DFT results

| Compound | System | Functional | Remark | Shortest adsorbate–surface H–F distance (H of the adsorbate, F of the surface) [angstrom] | sum of the Bader net atomic charges over the adsorbed molecule [e] |
|---|---|---|---|---|---|
| MoF$_{6}$-reacted AlN(0001) (N-H* → N-MoF$_{5}$*, HF byproduct) with an initial termination of NH$_{2}$ on 3/4 and NH$_{3}$ on 1/4 of the top Al sites | H2 adsorbed, simulation cell cross-section 1.00 nm² | r2SCAN+rVV10 | the polar slab has an unscreened field; the precursor's own reaction is doubtful; the reference surface relaxed to a lower form | 2.53 | 0.01 |